Calculated properties

- Hf3TeSe5 (P31m): r2SCAN+D3(BJ) frequency of the lowest Γ-point optical mode (negative values denote imaginary frequencies) 56.58 cm⁻¹
- In3VSe4 (I-43m): GGA-PBEsol (remark: without LO-TO splitting) maximum zone-center phonon frequency (no LO-TO splitting) 373 cm⁻¹
- K2OsO2Br3Cl (Fmm2): LDA formation energy -1.39 eV per atom
- BaRuAs (P4/nmm): PBEsol+DMFT long-time d-shell moment in the paramagnet (maximum over sites) 0.048 μ_B, largest unscreened (instantaneous) d-shell local moment 1.452 μ_B, mass enhancement factor 1.059
- Ba3Sc2O6 (I4/mmm): GGA-PBEsol electron effective mass m* 1.09 mₑ
- Hf2AlN3 (Immm): BEEF-vdW calculated electronic band gap 0.00 eV
- Ca2ICl3 (Cm): PET-OMat-S (machine-learned potential) (remark: doubtful: it includes the strain energy of another functional's geometry) formation energy -2.36 eV per atom
- SrCd2Ag3 (P6/mmm): GGA-PBEsol formation energy -0.22 eV per atom
- AlB2-type zirconium diboride: GGA-PBEsol frequency of the lowest Γ-point optical mode (negative values denote imaginary frequencies) 463.1 cm⁻¹
- Pd3In2Ge (P6/mmm): OFR2 formation energy -0.34 eV per atom
- CoSb2-type iridium pernitride, under uniaxial strain of -2.4% in the [010] direction: GGA-PBEsol calculated lowest direct band-gap energy E_dir 0.928 eV
- SrZnO2 (strontium zinc oxide) (Pnma), at 8 GPa: HSE longest Zn–neighbour distance in the first coordination sphere 2.048 Å, relative volume variation -7.309 %
- TlNaCdSnS4 (I-4): LDA (remark: doubtful: it relaxed to a cell whose proportions differ from the given one's by over 8%) mean atomic volume 24.4 Å³/atom
- RbNaLi2S2 (P4mm): GGA-PBEsol bulk modulus B 25 GPa
- Na2BaS2 (I4/mmm): rSCAN (remark: doubtful) electron effective mass m* 0.60 mₑ
- Ca3Cd2Cu2As4 (P-3m1), using the Ca3Mg2Cu2As4 cell parameters: HSE calculated lowest direct band-gap energy E_dir 0.981 eV
- CdLaLuSiO6 (R3): r²SCAN formation energy -2.97 eV per atom
- KNa2BiBr6 (R3), (0001) biaxial strain, ε = -0.8%: GGA-PBEsol calculated lowest direct band-gap energy E_dir 3.660 eV
- Na2CdZn3AlGaSe8 (P1): r²SCAN v_t (polycrystal) 1.939 km s⁻¹, Θ_D (elastic) 220.4 K
- ThCdNAs (R-3m): TM calculated lowest direct band-gap energy E_dir 0.634 eV
- SnSi2Ge3 (P3m1): optB88-vdW calculated electronic band gap 0.00 eV
- Sr4SeTeS2 (Cmmm): r2SCAN+rVV10 directional harmonic mean hole mass ⟨1/m_h*⟩⁻¹ 0.468 mₑ, E_mix (ref. Sr4SeTe3 and Sr4SeS3, both Cmmm) 49.53 meV per atom
- Mg3V2O8 (magnesium orthovanadate) (Cmce): PBE0 calculated lowest direct band-gap energy E_dir 5.755 eV; vs experiment: optical gap = 3.85 eV (fundamental absorption boundary, optical absorption)
- LaCo3Pd2 (Cmmm): r2SCAN+rVV10 mean atomic volume 16.1 Å³/atom